Calculated properties

## In6 S1 Se5, two-dimensional structure, +2% biaxial strain in its plane
DFT (PBE) results
remark: doubtful
electron affinity: 4.76 eV

## ordered W0.5Mo0.5Te2, two-dimensional structure
BLYP results
electron affinity: 3.35 eV

## Al2 Ga1 In3 Se6, two-dimensional structure, +2.25% uniaxial strain along a shortest lattice vector, other dimensions held
HSE06@PBE results
remark: doubtful
electron affinity: 4.38 eV

## ScBiSb2S6, sheet
WC results
remark: doubtful
electron affinity: 5.15 eV

## BiSb3Se2Te4, sheet, -0.5% uniaxial strain along a shortest lattice vector
DFT (PBEsol) results
electron affinity: 4.41 eV

## Pt3 S2 Se6 Sn1, two-dimensional structure, -0.8% uniaxial strain along a shortest lattice vector
RPBE results
electron affinity: 4.32 eV

## GeSSe, sheet
DFT (PBE) results
remark: doubtful
electron affinity: 5.90 eV

## S4 Se2 Sn3, two-dimensional structure
PBE0@PBE results
remark: doubtful
electron affinity: 4.51 eV

## HfZrO4, sheet
HSE06@PBE results
electron affinity: 2.53 eV

## ordered Ge0.25Sn0.75O, two-dimensional structure
HSE06@PBE results
electron affinity: 2.67 eV

## InTe, sheet, on the lattice of InSe
hybrid DFT (HSE06) results
electron affinity: 3.39 eV

## GeSb2Te4, sheet, +1% uniaxial strain in its plane, at right angles to a shortest lattice vector
DFT (r2SCAN) results
remark: doubtful
electron affinity: 4.23 eV

## As1 S1 Sb1 Te2, two-dimensional structure
DFT (PBE) results
remark: doubtful
electron affinity: 5.36 eV

## Br1 N1 Ti1, two-dimensional structure
hybrid DFT (HSE06) results
electron affinity: 5.43 eV

## WSe2, sheet
PBE+SOC results
electron affinity: 3.52 eV

## NiSnO2Cl2, sheet, +0.75% uniaxial strain along a shortest lattice vector
HSEsol results
remark: doubtful
electron affinity: 4.13 eV